First-principles data

When an O atom (bonded to 2 In and 1 Ga; 3.38 Å from the defect) at an O vacancy holding two H (charge 0; as two H on metals; the missing O was bonded to 3 In and 1 Ga; nearest metals Ga at 1.9 Å, In at 2.3 Å, In at 2.4 Å, In at 2.8 Å and In at 3.6 Å) in low-density a-InGaZnO₄ (ρ = 5.53 g/cm³) is calculated with LAK on r²SCAN geometries (remark: such values missed their lab check; a learned potential made the glass; includes a lasting rearrangement of the glass), the quadrupole coupling C_Q of ¹⁷O is 4.75 MHz.